First-principles data

Compound; Theory; Remark; Eth (thermochemical, 0 K) [eV]
gas-phase ion-pair formation e⁻ + CoCp(C2H4) → CoCp⁻ + C2H4⁺ + e⁻; r²SCAN-D4//ωB97X-D3(BJ); "not checked against measurements; a structure keeps a stray imaginary mode"; 11.38
gas-phase dissociative electron attachment e⁻ + TiF4(OMe2) → TiF4⁻ + Me2O; ωB97M-V//ωB97X-D3(BJ); not checked against measurements; -1.12
electron-impact dissociative attachment of PH3 gas forming PH2 and H⁻; B2GP-PLYP-D3(BJ)//ωB97X-D3(BJ); not checked against measurements; 2.87
electron-induced cleavage of a free IrCl(PF3) molecule into neutral IrCl, the PF3⁺ fragment ion and 2 outgoing electrons; r²SCAN-D4//ωB97X-D3(BJ); not checked against measurements; 13.64
gas-phase electron-impact dissociative ionization e + MoHCl3 → MoHCl2⁺ + Cl + 2e; CCSD(T)//ωB97X-D3(BJ); not checked against measurements; 12.60
gas-phase ion-pair formation e⁻ + RhCp(CO)2 → RhCp(CO)⁻ + CO⁺ + e⁻; PBE0-D3(BJ)//ωB97X-D3(BJ); not checked against measurements; 14.91
gas-phase ion-pair formation e⁻ + SnMeCl3 → SnMeCl2⁺ + Cl⁻ + e⁻; B2GP-PLYP-D3(BJ)//ωB97X-D3(BJ); not checked against measurements; 8.00
gas-phase electron-impact dissociative ionization GeOI2 + e⁻ → O⁺ + GeI2 + 2e⁻; ωB97M-V//ωB97X-D3(BJ); not checked against measurements; 17.20
gas-phase dissociative ionization e⁻ + GaMe2(iPr) → GaMe2 + iPr⁺ + 2 e⁻; PBE0-D3(BJ)//ωB97X-D3(BJ); not checked against measurements; 10.04
gas-phase dissociative ionization e⁻ + TiMeF3 → TiF3 + CH3⁺ + 2 e⁻; B2GP-PLYP-D3(BJ)//ωB97X-D3(BJ); not checked against measurements; 12.20
gas-phase dissociative ionization e⁻ + InH2(iPr) → InH2 + iPr⁺ + 2 e⁻; PBE0-D3(BJ)//ωB97X-D3(BJ); not checked against measurements; 9.52
gas-phase dissociative ionization e⁻ + InCl3(PMe3) → InCl3 + PMe3⁺ + 2 e⁻; B2GP-PLYP-D3(BJ)//ωB97X-D3(BJ); not checked against measurements; 9.31